DFT results

HSE06 on r²SCAN geometries run on cubic In2O3 (space group Ia-3) in which I replaces 2.08% of the O atoms (9.5×10²⁰ cm⁻³), periodic array of neutral dopants, at the undoped r2SCAN lattice, no spin-orbit coupling (remark: this method missed its lab check) finished: Fermi level above the valence band edge = 3.770 eV, rise of the absorption edge = 1.195 eV, optical effective mass of the electrons = 0.372 m_e, unscreened plasma energy = 1.88 eV
DFT (r2SCAN) run on α-Ga2O3:Cl (R-3c) with 1.04% of O replaced by Cl (6.5 × 10^20 cm^-3), periodic array of neutral dopants, at the undoped r2SCAN lattice, no spin-orbit coupling (remark: the same calculation in HSE06 missed its lab check) finished: Fermi level above the valence band edge = 4.407 eV, optical effective mass of the electrons = 0.375 m_e, unscreened plasma energy = 1.54 eV
DFT (r2SCAN) run on heavily doped InSb (F-43m) with 3.12% substitution of Sb by Se ([Se] = 4.5×10²⁰ cm⁻³), periodic array of neutral dopants, at the undoped r2SCAN+rVV10 lattice, no spin-orbit coupling (remark: the same calculation in HSE06 missed its lab check; the Fermi level is uncertain; the doped cell's gap is inverted; the sampled k-points may miss some valleys) finished: Fermi level above the valence band edge = 1.032 eV, rise of the absorption edge = 0.999 eV
TASK on r²SCAN geometries run on Zn2SnO4 (P4122) with Sb at 1.5×10²¹ cm⁻³ on 6.25% of Zn sites, periodic array of neutral dopants, site beside 4 O, at the undoped r2SCAN lattice, site symmetry 2, no spin-orbit coupling (remark: the same calculation in HSE06 missed its lab check; the Fermi level is uncertain) finished: Fermi level above the valence band edge = 4.219 eV, rise of the absorption edge = 1.325 eV